Computed values

ZrBr (P6̄m2) by r2SCAN+rVV10 -> formation enthalpy -1.1 eV atom⁻¹
Mn5FeC3 (P21) by DFT-r2SCAN -> formation enthalpy 0.0 eV atom⁻¹
PrMgPb₆ (Fm3̄m) by DFT-r2SCAN -> formation enthalpy -0.2 eV atom⁻¹
Yb₄As₂O (I4/mmm) by DFT-r2SCAN -> formation enthalpy -1.9 eV atom⁻¹
U₃TiGe₅ (P6₃/mcm) by DFT-r2SCAN -> formation enthalpy -0.5 eV atom⁻¹
SbNS₂F₆ (C2/m) by r2SCAN+D4 -> formation enthalpy -1.6 eV atom⁻¹
MnTeO₄ (P2₁/c) by PBE+U -> formation enthalpy -1.6 eV atom⁻¹
RbAuI₃ (C2/m) by HSEsol -> formation enthalpy -0.7 eV atom⁻¹